Computed values

An O atom (of a hydroxyl; neighbours In at 2.17 Å (which has 5 O), In at 2.37 Å (6 O), In at 2.55 Å (6 O); H at 0.993 Å; 0.99 Å from the defect) at interstitial H (charge +1; as a hydroxyl; nearest metals In at 2.4 Å, Zn at 2.6 Å, In at 2.6 Å, In at 2.9 Å and Ga at 3.0 Å) in amorphous In-Ga-Zn oxide (In:Ga:Zn = 3:1:1) was studied in HSE06 ΔSCF on r2SCAN geometries (remark: a learned potential made the glass; without the cell's charged background, about 0.2 eV higher per unit of positive charge), where its ΔBE(O 1s) relative to the O mean in the defect-free film equals 1.25 eV.
Within PBEsol on HSE06 geometries, Au on Si's site next to interstitial Fe in diamond cubic Si (Fd-3m) (charge -1, spin 2, about Cs symmetry, nucleus: Au with 4 Si at 2.32 to 2.44 Å and 1 Fe at 2.53 Å, part of the defect, 2.53 Å from the atom with the most spin) (remark: transition-metal guests' couplings missed their lab check; the ground state is unsure; another electronic state than HSE06's; not a gapped ground state in this method) is found to have a ¹⁹⁷Au isotropic hyperfine coupling constant of 7.10 MHz and a b(¹⁹⁷Au) (A∥ = A_iso + 2b) of 0.96 MHz.
gaseous BH2(PH3) (name: dihydrido(phosphine)boron) was studied in binary-encounter-Bethe (BEB) theory on G0W0 levels//ωB97X-D3(BJ) (remark: not checked against measurements), where its Maxwellian electron-impact ionization rate coefficient at Te = 2 eV equals 7.2e-16 m³/s, its Maxwellian electron-impact ionization rate coefficient at Te = 3 eV equals 3.6e-15 m³/s, its Maxwellian electron-impact ionization rate coefficient at Te = 5 eV equals 1.7e-14 m³/s and its Maxwellian electron-impact ionization rate coefficient at Te = 10 eV equals 7.1e-14 m³/s.
A surface N atom (bonded to 5 Ti, and to Al of the adsorbate; level with the adsorbate-free surface's top heavy atom) beside the adsorbed product of the step AlMe2Cl → AlMeCl* + Me* on bare (100) face of TiN (coverage = 0.86/nm2) was studied in r2SCAN+rVV10 (remark: the program warned about the relaxation's electronic state; the product may have lower forms), where its length of the shortest nitrogen–titanium bond equals 2.12 Å, its max. N-Ti bond distance equals 2.26 Å and its length of the N-Al bond to the adsorbed species equals 1.95 Å.
Within DD-RSH-CAM, the point defect Ge_{Pb} in rocksalt PbSe (Fm-3m) (remark: this method missed its lab check) is found to have an only stable charge state q of 0.00 e.
the reaction MoCp(CO)2(NO)* → Mo(cyclo[CCHCHCHCH])(CO)2(NO)* + H* on Mo(321) precovered with 10.8 H per nm² (slab cell with a surface area of 1.67 nm²) was studied in optB88-vdW//rev-vdW-DF2 (remark: the same calculation in rev-vdW-DF2 missed its lab check on clean surfaces' barriers), where its transition-state energy relative to the gas-phase reactant equals -2.66 eV and its change in transition-state energy from the clean surface, with both energies relative to the gas equals 2.09 eV.
Within HSE, Y on Zr's site next to interstitial H in monoclinic ZrO2 (P21/c) (in its lowest form at each charge) (remark: the pair may not be bound; not checked against measurements) is found to have a (0/2−) level relative to the valence band maximum of 4.24 eV, a d(ET − EV)/dp, 0/-2 level of 15 meV/GPa and a pressure dependence of the (0/-2) level depth below EC, d(EC − ET)/dP of -18 meV/GPa.
Within r2SCAN ΔSCF on r2SCAN+rVV10 geometries, a C atom (in C5H5MgO3; bonded to H and 2 C; C-C 1.34 to 1.49 Å) of the adsorbed product of the step O-Mg(C5H5)* + O3 → O-Mg(C5H5O3)* (earlier: MgCp2 binds at O-H and loses Cp as CpH) on (101) face of alpha-cristobalite SiO2 carrying 4.9 hydroxyls per square nanometre as single silanols (coverage = 0.61/nm2) (remark: not checked against measurements; the product may have lower forms) is found to have a chemical shift of the C 1s binding energy against C with H, 2 C and Mg neighbours in magnesocene vapour of -1.39 eV, an initial-state part of the C 1s binding-energy shift relative to C bonded to H, 2 C and Mg in gas-phase MgCp2 of -0.70 eV and a final-state component of the C 1s core-level shift (CLS) vs. C bonded to H, 2 C and Mg in gas-phase magnesocene of -0.69 eV.
Decohesion between adjacent (0001) planes in AlN (P63mc) (wurtzite, cleaved between planes 1.90 Å apart, Al-terminated on one face and N-terminated on the other) was studied in r²SCAN (remark: may depend on the slab's thickness), where its ideal work of separation (rigid, fully separated) equals 7.958 J/m2.
Within r2SCAN ΔSCF, an In atom (with a share of the trapped electrons; neighbours O at 2.14, 2.25, 2.35, 2.54 and 2.54 Å; nearest metal Ga at 2.70 Å; 3.58 Å from the defect) at interstitial H (charge -1; as a hydroxyl; nearest metals Zn at 2.5 Å, Zn at 2.5 Å, Ga at 2.6 Å, Ga at 2.6 Å and Ga at 2.9 Å) in amorphous multicomponent oxide with In, Ga and Zn cations in a mole ratio of 1:2:1 (remark: not checked against measurements; a learned potential made the glass; metals trap two of the electrons, and in HSE06 such forms are almost never as stable as charge +1; includes a lasting rearrangement of the glass; without the cell's charged background, about 0.2 eV higher per unit of positive charge) is found to have a ΔBE(In 3d) relative to the In mean in the defect-free film of -0.13 eV.
The etch step NF3(g) → F (on 1 In) + NF2 (on 1 As) (NF3 breaking its N-F bond) on bare In0.5Ga0.5As(110) (1.46 nm² cell) was studied in transition-state theory on rev-vdW-DF2//r2SCAN+rVV10 (remark: not checked against measurements; the alloy is an ordered stand-in), where its common logarithm of the rate in s⁻¹ per empty site for crossing the barrier from the gas at 1 Torr and 25 °C equals 3.8, its common logarithm of the rate in s⁻¹ per empty site for crossing the barrier from the gas at 1 Torr and 250 °C equals 3.3 and its common logarithm of the rate in s⁻¹ per empty site for crossing the barrier from the gas at 1 Torr and 600 °C equals 3.3.
The H_{i}-Nb_{Hf} complex in monoclinic HfO2 (P21/c) (lowest formation energy configuration for each q) was studied in r²SCAN (remark: not checked against measurements), where its relaxation volume in charge state 0 equals -1.4 Å³, its slope of the defect formation energy versus biaxial strain in the (001) plane (tensile positive) for charge state 0 equals -25 meV/% and its formation energy change per unit tensile strain under [100] uniaxial stress, defect charge 0 equals 1 meV/%.
one Cs interstitial in porous carbon-doped oxide (SiCOH) with a methyl-to-Si ratio of 2/3 (Fermi energy at midgap) was studied in PBEsol on r2SCAN geometries (remark: not checked against measurements; the glass is a bond-switching model), where its charge state with the lowest formation energy equals 1 e.
Within LDA, wurtzite AlN co-doped with Be (25% of cation sites) and Ti (25% of cation sites) (zero external stress, single Al24Be12Ti12N48 SQS cell, lowest-lying free (unconstrained) switching path found, 48-f.u. cell) (remark: not checked against measurements) is found to have a barrier height for polarization switching of 55.3 meV per formula unit.
An O atom (bonded to 3 In and 1 Ga; 3.12 Å from the defect) at an O vacancy (charge +2; the missing O was bonded to 2 In and 1 Ga; nearest metals In at 1.6 Å, Ga at 2.6 Å, In at 2.6 Å, Ga at 3.1 Å and Ga at 3.6 Å) in amorphous In-Ga-O with In:Ga = 1:2 was studied in LAK on r2SCAN geometries (remark: such values missed their lab check; a learned potential made the glass; includes a lasting rearrangement of the glass), where its electric quadrupole coupling constant C_Q of the O-17 nucleus equals -2.58 MHz.
Within r2SCAN with semicore states, an O atom (bonded to 2 In and 1 Ga at 2.02 to 2.18 Å) in amorphous multicomponent oxide with In, Ga and Zn cations in a mole ratio of 10:1:1 (undefected host, quenched structure no. 6) (remark: such values missed their lab check; a learned potential made the glass) is found to have an electric quadrupole coupling constant C_Q of the O-17 nucleus of 4.69 MHz.
Within RPBE on r2SCAN geometries, lanthanum interstitial in amorphous Cu50Ta50 (inserted into the largest voids, then relaxed, average over sites) (remark: not checked against measurements; a learned potential made the glass) is found to have an insertion energy relative to bulk La of 1.65 eV.
Within r²SCAN, Ta in solid solution in W (Pm-3n) (remark: this method missed its lab check on differences between solutes) is found to have an activation energy for vacancy-mediated diffusion at equilibrium, referenced to the most stable site of 6.91 eV.
Within r²SCAN, an O atom (bonded to 1 In, 1 Ga and 2 Zn; 3.94 Å from the defect) at an O vacancy holding two H (charge +2; as one H on metal and a hydroxyl; the missing O was bonded to 2 In and 2 Zn; nearest metals In at 2.1 Å, In at 2.2 Å, Zn at 2.6 Å, Zn at 3.1 Å and Zn at 3.2 Å) in amorphous multicomponent oxide with In, Ga and Zn cations in a mole ratio of 2:1:3 (remark: not checked against measurements; a learned potential made the glass; without the cell's charged background, about 0.2 eV higher per unit of positive charge; with the core hole its sign may differ) is found to have a ΔEB(O 1s, initial state) with respect to the pristine-film O average of 0.59 eV and a defect-induced initial-state shift in the O 1s binding energy of the same atom of 0.01 eV.
Within DD-PBE0 on HSE06 geometries, the H_{i}-Ti_{Ga} complex in beta-Ga2O3 (C2/m) (charge +1, spin 1/2, on the Ga site with 6 O at a mean 2.00 Å, about C1 symmetry, nucleus: Ga with 6 O at 1.92 to 2.13 Å, 3.19 Å from the atom with the most spin) (remark: the isotropic part lacks core polarization) is found to have an A_iso(⁶⁹Ga) of 48.6 MHz and an axial hyperfine coupling constant b of ⁶⁹Ga (with A∥ = a + 2b) of 0.85 MHz.
the Ta impurity in the coherent twin boundary (Σ3 [1-10](111) symmetric tilt) of FCC Ir (solute coverage 1.3 atoms/nm²) was studied in r²SCAN (remark: this method missed its lab check), where its most negative segregation energy among the sites, from the most stable site in bulk Ir (negative = attractive) equals -0.11 eV.
Within TASK, a Ga vacancy near the GaN(0001)/HfO2 interface (GaN (0001) Ga-face against HfO2, interface 1, 6.1 Å into GaN, site bonded to 4 N) (remark: one site in one model; the defect moves or rebonds away from this site; a broken-symmetry spin state; the same calculation in HSE06 missed its lab check) is found to have a U_eff = E(q+1) + E(q−1) − 2E(q) at q = +2 of -0.48 eV and a U_eff = E(q+1) + E(q−1) − 2E(q) at q = +1 of -0.02 eV.
Within ωB97X-D3(BJ), the gas-phase reaction MoCl4F + HF → MoCl3F2 + HCl is found to have an entropy change from separated reactants to the transition state on the doublet potential energy surface at 298 K and 1 bar of -142.0 J/(mol K) and a vibrational zero-point component of Δ‡H on the doublet PES referenced to the separated reactants of -3.3 kJ mol⁻¹.
An O atom (bonded to 2 In, 1 Ga and 1 Zn; 3.67 Å from the defect) at an O vacancy (charge 0; the missing O was bonded to 2 In, 1 Ga and 1 Zn; nearest metals In at 1.7 Å, Ga at 1.8 Å, In at 2.7 Å, Zn at 2.7 Å and Ga at 3.6 Å) in amorphous multicomponent oxide with In, Ga and Zn cations in a mole ratio of 3:1:2 was studied in HSE06 on r2SCAN geometries (remark: such values missed their lab check; a learned potential made the glass), where its electric quadrupole coupling constant C_Q of the O-17 nucleus equals 4.28 MHz.
Within transition-state theory on r2SCAN+rVV10, the ligand transfer F* + AlCl(CH3)2 → Cl* + AlF(CH3)2, which hands Cl to the added Zn atom (originally bonded to 5 F) on (110) ZnF2 with one additional ZnF2 unit (1.65 nm² slab cell) (remark: this method missed its lab check on barriers; a higher saddle may lie on the way; the products lie above the transition state) is found to have a log10 of the kinetic constant in s⁻¹ for the adsorbed molecule passing over the barrier at 150 °C of 8.5, a log10 of the kinetic constant in s⁻¹ for the adsorbed molecule passing over the barrier at 250 °C of 9.4 and a log10 of the kinetic constant in s⁻¹ for the adsorbed molecule passing over the barrier at 350 °C of 10.1.
An O atom (bonded to 1 In and 2 Ga; 2.89 Å from the defect) at an O vacancy holding two H (charge +2; as one H on metal and a hydroxyl; the missing O was bonded to 1 In, 1 Ga and 1 Zn; nearest metals Ga at 2.0 Å, In at 2.2 Å, Zn at 2.2 Å, Ga at 3.2 Å and Ga at 3.8 Å) in amorphous multicomponent oxide with In, Ga and Zn cations in a mole ratio of 1:4:1 was studied in LAK on r2SCAN geometries (remark: such values missed their lab check; a learned potential made the glass), where its electric quadrupole coupling constant C_Q of the O-17 nucleus equals 3.76 MHz.
Zn diffusion in bulk Rh was studied in r²SCAN (remark: this method missed its lab check), where its Arrhenius activation energy for diffusion, including any point-defect formation term equals 3.48 eV.
an O vacancy near the interface of a nitrided SiO2 film on Si(001) (d = 4.0 Å from interface 1 into a-SiO2, local coordination 2 × Si) was studied in HSE (remark: one site in one model; one charge is only metastable; this method missed its lab check), where its Fermi level above the amorphous SiO2 VBM at which charge states +1 and 0 have equal formation energy equals 2.10 eV and its E_CBM(a-SiO2) − ε(+1/0) equals 5.37 eV.
The point defect Cd_{Si} in zincblende GeSi (ordered approximant, net defect charge -2 e) was studied in HSE, where its diagonal element of the isotropic on-site force-constant matrix of Cd equals 9.2 eV/Å².
gaseous GeMe3(OCH2CF3) (name: trimethyl(2,2,2-trifluoroethoxy)germane) was studied in G0W0@ωB97X-D3(BJ)//ωB97X-D3(BJ), where its binding energy of occupied level 1, counted from the highest, with levels of like energy grouped equals 10.2 eV, its binding energy of occupied level 2, counted from the highest, with levels of like energy grouped equals 10.8 eV, its binding energy of occupied level 3, counted from the highest, with levels of like energy grouped equals 11.6 eV, its binding energy of occupied level 4, counted from the highest, with levels of like energy grouped equals 14.0 eV, its binding energy of occupied level 5, counted from the highest, with levels of like energy grouped equals 14.1 eV and its binding energy of occupied level 6, counted from the highest, with levels of like energy grouped equals 14.5 eV.
substitutional indium on an tantalum site in a-Ta50N32O18 (unweighted average over sites) was studied in r²SCAN (remark: not checked against measurements; a learned potential made the glass; sites were chosen for an easy hop of the host's atom), where its Em into a neighbouring V_Ta equals 1.13 eV.
yttrium interstitial in amorphous TiB2 (inserted into the largest voids, then relaxed, average over sites) was studied in r²SCAN (remark: not checked against measurements; a learned potential made the glass; the glass settled further at some sites), where its insertion energy relative to bulk Y equals -1.32 eV.